O2 V1 [P2_1/c, No. 14], bands: r2scan, kelvin: 600 | r2SCAN+DMFT on the frontier bands at 600 K | instantaneous m_loc along one axis (DMFT, frontier bands) 1 Bohr magnetons
Cr2 Cu2 Ge1 O6 [C2/m, No. 12], bands: r2scan, kelvin: 600 | r2SCAN+DMFT on the frontier bands at 600 K | instantaneous m_loc along one axis (DMFT, frontier bands) 2.98 Bohr magnetons
Li1 O3 Tc1 [R3c, No. 161], bands: r2scan, kelvin: 600 | r2SCAN+DMFT on the frontier bands at 600 K | instantaneous m_loc along one axis (DMFT, frontier bands) 1.57 Bohr magnetons